Calculated properties

* In3Ga3AlP7 in R3m: PBEsol reciprocal of the direction-averaged inverse hole effective mass 0.237 mₑ
* Ti2VBi in P4/mmm: HSE06 electronic DOS in a window of about ±0.2 eV centered on the Fermi energy 0.681 states/eV per atom, average v$_{F}$ 3.721 10⁵ m/s
* B2 Fe3 Pd1 in #42: HISS electronic DOS in a window of about ±0.4 eV centered on the Fermi energy 0.274 states/eV per atom, spin polarization near the Fermi level -14.57 %, max. atomic spin moment m$_{s}$ 3.256 Bohr magnetons
* Nb3Ru in Pm-3n: r2SCAN ρ(300 K) 28.1 micro-ohm cm
* LaCoNiP2 in I-4m2: r2SCAN ΔE$_{f}$ -1.04 eV atom⁻¹
* TiZn2Si in P4/mmm: r²SCAN+D3(BJ)-ATM basal-plane ρλ 13.23 10⁻¹⁶ Ω m², ρλ along the c-axis 18.92 10⁻¹⁶ Ω m²
* Bi2 Ca1 Cd1 Cs2 in #115: N12 (remark: without LO-TO splitting) maximum zone-center phonon frequency (no LO-TO splitting) 173 cm⁻¹
* Zr3N4 in R-3m: PBEsol (remark: doubtful) ε(0) 60.5; vs experiment: Zr3N4 (amorphous): static permittivity 36 (film, grown by atomic layer deposition)
* Nb2Ru in I4/mmm: HSE06 mean atomic volume 16.3 Å³/atom
* Na2PdPtP2S8 in Fmmm: HSE12 calculated band gap 2.53 eV
* Cl6 Li1 Na2 Rh1 in #146, uniaxial strain ∥ [0001]: +0.8%: HSE06 calculated minimum direct band gap 3.733 eV
* TiTaMnPt in F-43m: PBEsol ΔE$_{f}$ -0.37 eV atom⁻¹
* Ca2 La1 O6 Ta1 in #148: r²SCAN+SOC mean atomic volume 14.4 Å³/atom
* N1 Nb1 O2 Sr1 in #46: MS2 (remark: doubtful: it includes the strain energy of another functional's geometry) ΔE$_{f}$ -2.32 eV atom⁻¹
* Nb11 Ru1 in #71: PBEsol lowest ω$_{opt}$(Γ) (< 0 if imaginary) 116.2 cm⁻¹
* Ti2Al2CN in Imm2: PBEsol v$_{L}$ (polycrystal) 8.457 km/s, transverse acoustic velocity v$_{T}$ in polycrystalline form 4.853 km/s, θ$_{D}$ from the mean sound velocity 700.6 K